Simulation summary

r²SCAN gives orthorhombic calcium titanate [Pnma, #62] a crystallographic density D_x of 4.05 g/cc and an E_coh of 6.51 eV per atom. As measured, CaTiO3 (Pnma) has a density of 4 g/cm³ (perovskite, approximate).
r²SCAN gives AlB2-type tantalum diboride a solar absorptance α_s (flat surface) of 22 %, a visible light transmittance of a film 10 nm thick of 22 %, a negative of the ratio of the real to the imaginary part of the permittivity at 633 nm of 0.86, an optical reflectivity at a wavelength of 633 nm of 71 % and a reflectance difference between polarizations at 633 nm of 6 points.
r²SCAN predicts that Cu2CdIn2Se5 [Cm, #8] has a magnetic moment per atom of 0.00 μB per atom.
r²SCAN predicts that Sc2SnO5 [Amm2, #38] has a crystallographic density D_x of 4.50 g/cc, a decomposition energy (negative if stable) of 50 meV atom⁻¹ and an E_coh of 6.25 eV per atom.
r2SCAN+rVV10 gives Sr3Al2Sn2 [Immm, #71] a magnetic moment per atom of 0.00 μB per atom.
r2SCAN+rVV10 predicts that Sc2BC2 [I4/mmm, #139] has a ΔH_f of -0.72 eV per atom.
GGA-PBEsol predicts that Sc4Zn [I4/mmm, #139] (wavelength: 633, thickness: 10) has a ⟨σ_abs⟩/V over the 400–700 nm band for a small sphere in H₂O of 20.5 μm² per μm³, a ⟨σ_abs⟩/V over the 700–1350 nm band for a small sphere in H₂O of 7.3 μm² per μm³ and an average interband ε_2 from 800 to 2500 nm of 34.4.
r²SCAN predicts that FeZrSbO6 [P312] has a cell volume per atom of 11.6 Å³/atom.
r²SCAN predicts that Y6C3Te2 [C2/m] has a largest atomic magnetic moment of 0.04 μB, a saturation magnetic polarisation J_s of 0.06 T and a magnitude of the spin polarisation of the Fermi-level density of states of 14 %.
r²SCAN predicts that the (103) surface of VFe2AlB4 [Pmmm] has an electron work function of 4.63 eV.
r²SCAN gives a (131)-oriented surface of HfZr2C2 [C2/c, #15] an electron work function of 3.50 eV.
r2SCAN+rVV10 gives AsTeSe [C2/m, #12] a cell volume per atom of 27.2 Å³/atom.